Calculated properties

MoNi6Al (P4/mmm), neutral Mo-on-Al antisite, 32-atom cell, from the pure elements / r2SCAN / formation energy E<sub>f</sub> 2.91 eV
trigonal Mg<sub>3</sub>Y<sub>3</sub>Ag<sub>2</sub>Zn (P31m, no. 157), neutral zinc-on-silver antisite defect, 27-atom cell, from the pure elements / PET-OMAD-S (machine-learned potential) / formation energy E<sub>f</sub> 0.00 eV
triclinic Pd<sub>7</sub>Cu<sub>4</sub>In (P-1, no. 2), neutral vacant palladium site (site 2 of 4), 24-atom cell, from the pure elements / PBEsol / formation energy E<sub>f</sub> 1.46 eV
triclinic Pd<sub>5</sub>S<sub>2</sub> (P-1, no. 2), neutral vacant sulfur site, 28-atom cell, S-rich / HSE06 (remark: doubtful: it includes the strain energy of another functional's geometry) / formation energy E<sub>f</sub> 1.63 eV
tetragonal vanadium(III) oxyfluoride (P4<sub>1</sub>2<sub>1</sub>2, no. 92), neutral vacant fluorine site, 24-atom cell, from the pure elements / HSE06 (remark: doubtful: it includes the strain energy of another functional's geometry) / formation energy E<sub>f</sub> 5.82 eV
trigonal Ti<sub>3</sub>Co<sub>2</sub>Ga<sub>3</sub> (P31m, no. 157), neutral vacant cobalt site, 24-atom cell, from the pure elements / HSE06 (remark: doubtful: it includes the strain energy of another functional's geometry) / formation energy E<sub>f</sub> 0.87 eV
monoclinic CuGe<sub>2</sub>P<sub>3</sub> (Cc, no. 9), neutral vacant phosphorus site (site 1 of 3), 36-atom cell, from the pure elements / r²SCAN+D3(BJ)+SOC (remark: doubtful: it includes the strain energy of another functional's geometry) / formation energy E<sub>f</sub> 1.63 eV
tetragonal Nb<sub>14</sub>MoRh (P4/mmm, no. 123), neutral vacant niobium site (site 2 of 5), 32-atom cell, from the pure elements / PBEsol / formation energy E<sub>f</sub> 2.61 eV